DFT results

Calculations on oxygen vacancy near the a-HfO2/a-In2O3 interface (5.0 Å from interface 1 in a-In2O3, coordinated by 4 In) with hybrid DFT (HSE06) (remark: one site in one model; shallow levels aren't counted; the defect moves or rebonds away from this site; a lower structure may be missing) yield an equilibrium charge state over the entire bandgap of amorphous In2O3 of 2 e.